Computed values

Q: What does r²SCAN give for a Fe substitutional on Ga (FeGa) (site 2 of 3) in monoclinic Ga₅InPAs₅ (P2) (1 out of 10)?
A: The substitution energy is 1.59 eV.

Task: estimate the r2SCAN+rVV10 result for Mn substituting for Fe (site 2 of 5) in Fe5Co2Ni (R3m) (1 in 20) (remark: doubtful: it includes the strain energy of another functional's geometry).
Answer: substitution energy -0.12 eV

Task: estimate the r2SCAN+rVV10 result for Hg substituting for Al (next to 1 In and 3 Se) in InGa2AlSe4 (P3m1) (1 in 6) (remark: doubtful: it includes the strain energy of another functional's geometry).
Answer: substitution energy 1.47 eV

Q: What does optB88-vdW give for a Zn substitutional on Ga (ZnGa) (5-fold site) in orthorhombic Ga₂PtIrLa (Cmme) (1 out of 12) (remark: doubtful: it includes the strain energy of another functional's geometry)?
A: The substitution energy is 0.79 eV.

Task: estimate the r2SCAN+D3(BJ)-ATM result for Cl substituting for O (next to 2 Y) in BaY2O4 (Cmcm) (1 in 16).
Answer: substitution energy 3.27 eV

Q: What does r²SCAN give for a Sr substitutional on Ba (SrBa) in cubic SnZnBa₂ (Fm3̄m) (1 out of 16)?
A: The substitution energy is 0.02 eV.

Q: What does optPBE-vdW give for an Y substitutional on Ca (YCa) (site 2 of 3) in tetragonal Mg₂Ca₆Sr (P4/mmm) (1 out of 24) (remark: doubtful: it includes the strain energy of another functional's geometry)?
A: The substitution energy is 0.40 eV.

Q: What does PBEsol give for a Cu substitutional on Ni (CuNi) in tetragonal AgNi₂Zr₂ (P4/mbm) (1 out of 12)?
A: The substitution energy is 0.55 eV.

Task: estimate the HSE06 result for an Ag substitutional on Ca (AgCa) in K2NiF4-type Ca₂SiO₄ (1 out of 10) (remark: doubtful: it includes the strain energy of another functional's geometry).
Answer: substitution energy 7.96 eV

Q: What does SCAN+rVV10 give for a Sb substitutional on Sn (SbSn) in monoclinic SnAu₃P₇ (P2₁/m) (1 out of 4) (remark: doubtful: it includes the strain energy of another functional's geometry)?
A: The substitution energy is 0.99 eV.

Q: What does HSE06 give for a Ti substitutional on W (TiW) in monoclinic WSrO₄ (C2/c) (1 out of 4) (remark: doubtful: two programs disagree under PBEsol)?
A: The substitution energy is 2.86 eV.

Task: estimate the MACE-MPA-0 (machine-learned potential) result for a Ni substitutional on Co (NiCo) in trigonal CoFe₂ (P3̄m1) (1 out of 9).
Answer: substitution energy 0.24 eV

Task: estimate the PBEsol result for a Zn substitutional on Co (ZnCo) in hexagonal CoIrMn₆ (P6̄m2) (1 out of 6).
Answer: substitution energy 0.37 eV

Task: estimate the r²SCAN result for an Ag substitutional on Fe (AgFe) in Heusler Co₂FeGe (Fm3̄m) (1 out of 8).
Answer: substitution energy 2.06 eV

Task: estimate the PBEsol result for a Sn substitutional on Pb (SnPb) (site 1 of 4) in monoclinic Pb₇S₅Se₂ (C2/m) (1 out of 21).
Answer: substitution energy 0.23 eV

Q: What does SOGGA give for a Ta substitutional on Zr (TaZr) in tetragonal In₂AgZr (P4/mmm) (1 out of 8) (remark: doubtful: it includes the strain energy of another functional's geometry)?
A: The substitution energy is 1.83 eV.

Task: estimate the HSE06 result for Pt substituting for In in In2Si2O7 (Fd-3m) (1 in 8).
Answer: substitution energy 4.23 eV

Q: What does r2SCAN+D3(BJ)-ATM give for a Br substitutional on S (BrS) (next to 4 Ba and 2 La) in rhombohedral La₃Ba₅S₈ (R3̄m) (1 out of 16)?
A: The substitution energy is 1.23 eV.

Task: estimate the PBEsol result for a Si substitutional on P (SiP) in cubic Ag₃PSe₄ (P4̄3n) (1 out of 4).
Answer: substitution energy -1.23 eV

Task: estimate the vdW-DF2 result for a Co substitutional on Sn (CoSn) in rhombohedral SnSb₂Te₄ (R3̄m) (1 out of 4) (remark: doubtful: it includes the strain energy of another functional's geometry).
Answer: substitution energy 1.82 eV

Task: estimate the HSE06 result for a Se substitutional on Te (SeTe) in rhombohedral ordered Cd₀.₇₅Zn₀.₂₅S₀.₇₅Te₀.₂₅ (R3m) (1 out of 4) (remark: doubtful: it includes the strain energy of another functional's geometry).
Answer: substitution energy -0.62 eV

Task: estimate the r2SCAN+rVV10 result for a Co substitutional on Ag (CoAg) in rhombohedral Ag₃NO₃Se (R3c) (1 out of 12).
Answer: substitution energy 0.13 eV

Q: What does r²SCAN give for Ca substituting for Ba in 2H-BaNiO3 (P63/mmc) (1 in 6)?
A: The substitution energy is 0.87 eV.

Q: What does BEEF-vdW give for a Zr substitutional on Ti (ZrTi) (next to 4 Co, 6 Ti and 4 W) in tetragonal Co₃WTi₄ (P4/mmm) (1 out of 16) (remark: doubtful: it includes the strain energy of another functional's geometry)?
A: The substitution energy is 0.56 eV.

Task: estimate the r2SCAN+rVV10 result for Sb substituting for Te (site 3 of 4) in Nb2MoSe2Te4 (P3m1) (1 in 16).
Answer: substitution energy 1.00 eV

Q: What does TM give for a P substitutional on In (PIn) in rhombohedral InAgSe₂ (R3̄m) (1 out of 7) (remark: doubtful: it includes the strain energy of another functional's geometry)?
A: The substitution energy is 1.61 eV.

Task: estimate the HSE06 result for Ge substituting for S in orthorhombic AgCNS (Pnnm) (1 in 8).
Answer: substitution energy 2.39 eV

Task: estimate the SOGGA result for As substituting for S in K2Na2SSe (P4mm) (1 in 4).
Answer: substitution energy 3.01 eV

Q: What does LDA give for a Bi substitutional on Ge (BiGe) in thortveitite-type In₂Ge₂O₇ (1 out of 6) (remark: doubtful: it includes the strain energy of another functional's geometry)?
A: The substitution energy is 3.63 eV.

Task: estimate the PET-OMat-S (machine-learned potential) result for a Mn substitutional on Rh (MnRh) in L12 Rh₃Ta (1 out of 24).
Answer: substitution energy 0.72 eV

Task: estimate the mBEEF result for Sn substituting for Mg (next to 3 Mg, 3 Pd and 1 Zn) in Mg6Pd2Zn (P-3m1) (1 in 24) (remark: doubtful: it includes the strain energy of another functional's geometry).
Answer: substitution energy -0.21 eV

Q: What does r²SCAN give for a Pt substitutional on Ni (PtNi) in tetragonal NiRh₂Sc (P4/mmm) (1 out of 8)?
A: The substitution energy is -1.03 eV.